Calculated properties

We ran r²SCAN on a Ga atom (bonded to 5 O; 3.56 Å from the defect) at interstitial H (charge -1; as H on metal; nearest metals Zn at 1.8 Å, In at 1.9 Å, Zn at 2.8 Å, Ga at 3.0 Å and Zn at 3.2 Å) in a-InGaZnO (In:Ga:Zn = 1:2:1) (remark: not checked against measurements; a learned potential made the glass; usually not the lowest form at this charge; includes a lasting rearrangement of the glass; without the cell's charged background, about 0.2 eV higher per unit of positive charge; with the core hole its sign may differ) and found that its initial-state contribution to the Ga 1s binding energy shift from the average over Ga atoms in the defect-free film is 0.30 eV and its initial-state ΔBE(Ga 1s) vs. the same atom without the defect is 0.00 eV.

When a free-standing (011) film of 8 cation layers cut from polar orthorhombic (Pca21) Hf0.5Zr0.5O2 (polar axis c, Hf and Zr in alternate planes, with 3 × (O replaced by 2 F) on each face per 37 Å² cell) is calculated with one-shot HSE06 on r2SCAN+rVV10 orbitals and geometries (remark: not checked against measurements; includes the effect of the field from its faces' net charge; rough, as the bare film leaves this phase), the ΔE_rxn per O exchanged for 2 F (clean-slab reference, HF consumed, H2O formed, negative if favored) is -1.522 eV.

We ran CCSD(T)//PBE0-D3(BJ) on the gas-phase reaction CH3C(CH3)C(CH3)CH3 → dmbd + H2 (dmbd: 2,3-dimethylbutadiene) (remark: not checked against measurements) and found that its molar reaction enthalpy at 298 K is 109.6 kJ mol⁻¹.

We ran r2SCAN (VASP) on one N atom in place of Si at a (4,4) stacking fault (quadruple Shockley type) on the (0001) plane of CSi in P63mc (4H polytype, Zhdanov notation read towards the Si face, charge state +1) (remark: not checked against measurements; uncertain by about 0.01 eV from the potential step across the fault) and found that its energy change on moving the guest from a bulk cubic site on its lower-energy side of the polar fault to the site nearest the fault plane (negative if bound) is 0.179 eV and its energy change on moving the guest from a bulk cubic site on its lower-energy side of the polar fault to the lowest-energy site near the fault (negative if bound) is 0.107 eV.

We ran HSE06-D3//r2SCAN+rVV10 on AlEt3 adsorbed on amorphous SiO2 with 4.1 OH per nm² (coverage 0.69 per nm², reacted: split into AlC4H10 (on O) and C2H5 (on Si), 1 Al-C bond opened) (remark: the same calculation in r2SCAN+rVV10 missed its lab check; one small patch, and a learned potential made the glass; counts from the monomer, though the vapour can be largely dimers; the surface is metastable, as it has a lower form; other products may be lower) and found that its adsorption energy with surface reaction, referenced to the gas-phase molecule (exothermic negative) is -1.93 eV.

When a surface Hf atom (bonded to 4 O and 2 F, and to O of the adsorbate; 3.4 Å below the adsorbate-free surface's top heavy atom) beside reacted MoO2Cl2 (split into ClMoO2 (on Hf and O) and Cl (on Hf)) on amorphous HfO2 surface with F at an areal density of 6.7 atoms/nm² (adsorbed at a surface density of 0.84 × 10¹⁴ per cm²) is calculated with PBEsol ΔSCF on r2SCAN+rVV10 geometries (remark: its lab check passed, but had no case like this; one small patch, and a learned potential made the glass; the surface is metastable, as it has a lower form; its calibration, in a metal, may not carry over; other products may be lower; less sure for a transition metal in a compound), the Hf 4f7/2 binding energy (referenced to the vacuum level of the adsorbate-free surface, calibrated to one measured line) is 22.33 eV.

We ran ωB97X-D3(BJ) on gaseous BH(NH2)2 (name: diaminoborane) and found that its B Hirshfeld charge is 0.15 e, its charge from Hirshfeld population analysis on the lone H bound to the central B is -0.07 e and its net charge of each amido ligand from Hirshfeld population analysis is -0.04 e.

When the etch step HCl(g) → Cl (on 1 Cu) + H (on 1 O) (HCl splitting its H-Cl bond, starting over Cu and O) on bare Cu2O(111) slab (1.24 nm² surface cell) is calculated with rev-vdW-DF2//r2SCAN+rVV10 (remark: not checked against measurements; the surface is metastable, as it has a lower form), the ΔE_rxn from isolated reactants to product is -1.62 eV.